First-principles data

Ru(0001) (clean surface), HfI4 adsorbed on a full inhibitor layer of 3-hexyne (bound by hexyne → C6H9* + ½ H2; 3.2 per nm²), 1.57 nm² surface unit cell by rev-vdW-DF2//r2SCAN+rVV10 (remark: not checked against measurements) → molecular adsorption energy (negative if bound) -0.51 eV
methylated amorphous SiO₂ with 2.8 × 10¹⁴ Si-CH₃/cm² and 1.4 × 10¹⁴ OH/cm² (SiOCH model), pyrrole adsorbed, 1.45 nm² surface unit cell by rev-vdW-DF2//r2SCAN+rVV10 (remark: not checked against measurements; one patch of a glass that a learned potential made; the slab may have a lower form) → molecular adsorption energy (negative if bound) -0.64 eV
W(110) (clean surface), tetrakis(dimethylamido)hafnium adsorbed on a full inhibitor layer of iodoethane (bound by EtI → C2H4* + I* + ½ H2; 2.7 per nm²), less one molecule per cell,, 1.48 nm² surface unit cell by rev-vdW-DF2//r2SCAN+rVV10 (remark: not checked against measurements; the reference layer relaxed to a lower form) → molecular adsorption energy (negative if bound) -0.85 eV
amorphous Si3N4 with 4.3 NH2 and 4.3 NH per nm², SiH4 adsorbed, 1.16 nm² cell by r2SCAN+rVV10 (remark: not checked against measurements; one patch of a glass that a learned potential made; the slab has a lower form) → molecular adsorption energy (negative if bound) -0.37 eV